Compound; Symmetry; System; observed; Functional; Remark; Result
ZrRuBi; P-62m; at 2 GPa; -; PBE; -; N(E) within ~0.2 eV of E_F 0.665 states/eV per atom
BaSrTi2O6; Fm-3m; (001)-plane biaxial strain: +1.5%, cell clamped out of plane; -; PBEsol; doubtful; m_h* (harmonic average over directions) 1.164 m0
stannite Cu2FeSnS4; -; +4.5% [110] uniaxial strain; -; PET-OMat-S (machine-learned potential); -; "energy difference ΔE with respect to the unstrained lattice 8.774 meV atom⁻¹; σ (uniaxial, tension positive) 2.904 GPa"
Mg3ZnS4; Pm-3m; -; -; PBEsol+D3(BJ); -; average volume per atom 16.4 Å³ per atom
TaWN2; P-6m2; at the lattice parameters of TaNbN2; -; TPSS; -; calculated band gap E_g 0.00 eV
ZrHfCN; Cm; +3% biaxial strain in the (010) plane, other dimensions held; -; r2SCAN; -; "N(E) within ~0.2 eV of E_F 0.246 states/eV per atom; energy difference ΔE with respect to the unstrained lattice 40.55 meV atom⁻¹; average in-plane normal stress (+ tensile, − compressive) 16.68 GPa"
TaSi4C3Ge2; R3m; -; -; optB88-vdW; -; average volume per atom 14.8 Å³ per atom
InAlP2; R3m; +1.2% [11-20] uniaxial strain; -; r2SCAN; -; average transverse strain -0.314 %
Hf3GeSi2N8; Pm; -; -; RPBE; -; m_h* (harmonic average over directions) 1.585 m0
Mo4S6SeTe; Pm; shear strain of +1.5% between the [010] and [001] directions; -; HSE06@PBE; -; calculated band gap E_g 1.00 eV
Ga2O3; R-3; -; "Ga2O3 (C2/m): electronic permittivity = 3.7 (square of refractive index); Ga2O3 (β, C2/m): refractive index = 1.9 (approximate, near infrared)"; PBEsol; -; "lowest zone-centre optic mode frequency (negative when imaginary) 131.9 1/cm; one-third of the trace of the high-frequency dielectric tensor 4.190; zero-frequency electronic refractive index (directional average) 2.047; refractive index difference n_e − n_o -0.093"
Zr2SSe2Te; P3m1; -1% [1-100] uniaxial strain; -; PBE+D3(BJ); -; "N(E) within ~0.4 eV of E_F 0.474 states/eV per atom; energy difference ΔE with respect to the unstrained lattice 0.580 meV atom⁻¹; σ (uniaxial, tension positive) -0.627 GPa"
ZrTiSn2S8; -; nanosheet, -1.5% equibiaxial in-plane strain; -; HSE06; -; calculated direct band gap 0.896 eV
Ca3P2; P-3m1; -; -; HSE06; -; calculated band gap E_g 2.08 eV
InAl2N3; Cc; -1.5% isotropic strain within the (010) plane; -; PET-MAD-S 1.6 (machine-learned potential); -; average volume per atom 11.7 Å³ per atom
HfZrN2Br2; -; sheet; -; LDA; -; electron affinity 4.63 eV
InN; F-43m; +3% axial strain along [110] at fixed cross-section; -; PET-OMat-S (machine-learned potential); -; "energy difference ΔE with respect to the unstrained lattice 9.312 meV atom⁻¹; σ (uniaxial, tension positive) 5.992 GPa"
CaPbSn2O6; P4/mmm; -; -; vdW-DF-C09; -; average electron effective mass 0.22 m0
Li4In2SbAs; P4/mmm; -; -; PBEsol; -; "cell length a 4.599 Å; cell length c 7.040 Å; theoretical density 5.065 g/cm3; ⟨d_NN⟩ 2.863 Å"
ScInN2; P2/m; -; -; r2SCAN; -; m_h* (harmonic average over directions) 0.504 m0
CuInO2; R3m; -; -; PBE; -; "theoretical density 6.103 g/cm3; ⟨d_NN⟩ 2.080 Å; cell length a 3.481 Å; cell length c 16.36 Å; ⟨d_NN⟩ (In site, 4-fold coordination) 2.137 Å"
W2Mo3N5; P-6m2; -; -; WC; -; calculated band gap E_g 0.00 eV
perovskite KNiF3; Pm-3m; -0.8% isotropic strain within the (001) plane; -; CHGNet 0.3.0+D3(BJ) (machine-learned potential); -; "energy difference ΔE with respect to the unstrained lattice 0.712 meV atom⁻¹; average in-plane normal stress (+ tensile, − compressive) -1.170 GPa"
CsSnF3; Pm-3m; -; -; CHGNet 0.3.0 (machine-learned potential); -; "G_VRH 11.12 GPa; E_Hill 29.58 GPa; elastic tensor component C11 58.92 GPa; elastic tensor component C12 14.19 GPa; elastic tensor component C44 6.68 GPa; Poisson's ratio (Hill) 0.331"
Pt6GeSi2; P-62m; -; -; PET-OMAD-S (machine-learned potential); -; average volume per atom 14.6 Å³ per atom
SnGe7Si2; R3m; -; -; PET-MAD-S 1.6 (machine-learned potential); -; lowest zone-centre optic mode frequency (negative when imaginary) 39.93 1/cm
SiGe; Pm; +0.8% [010] uniaxial strain; Si0.5Ge0.5 (alloy, amorphous): optical gap = 1.43 eV (film, hydrogenated a-Si,Ge:H, about 50 at.% Ge, magnetron sputtered, Tauc plot); PW91; -; calculated band gap E_g 0.28 eV
CsCrSiO4; Pnma; -; -; PBE+U; -; "cell length a 9.220 Å; unit cell dimension b 5.473 Å; cell length c 10.34 Å"
hexagonal Laves phase YOs2; -; (0001)-plane biaxial strain: -4.5%, cell clamped out of plane; -; r2SCAN; -; "N(E) within ~0.4 eV of E_F 0.666 states/eV per atom; average in-plane normal stress (+ tensile, − compressive) -31.23 GPa"
NbMoN2; P-3m1; -; -; PBE; -; N(E) within ~0.2 eV of E_F 0.405 states/eV per atom
Ba3HfTi2O9; P4mm; -3% uniaxial strain along [001]; -; PBE; -; "energy difference ΔE with respect to the unstrained lattice 4.956 meV atom⁻¹; σ (uniaxial, tension positive) -5.229 GPa"
Mg2HfTiO6; Fm-3m; -; -; AM05; doubtful; m_h* (harmonic average over directions) 1.508 m0